Calculated properties

| crystal | theory | remark | (+2/+1) CTL above the VBM [eV] | (+2/+1) CTL below the CBM [eV] | (+2/+1) charge transition level relative to the vacuum level [eV] |
|---|---|---|---|---|---|
| Sb adatom on free-standing monolayer GaS | dielectric-dependent range-separated hybrid r2SCAN | the defect holds the carrier little better than the perfect sheet does; such values missed their lab check | -0.10 | 4.39 | -7.44 |